## three-coordinated Si dangling-bond site (all three neighbours O) near the interface of SiO2 on a Si(001) substrate, interface model 4, 3.3 Å deep in a-SiO2, measured from interface 1
r2SCAN results
remark: one site in one model; shallow levels aren't counted; its depth differs with its charge
charge state of lowest formation energy with E_F at the silicon valence band edge: 1 e
stable charge q with the Fermi energy at the bottom of the Si conduction band: 0.00 e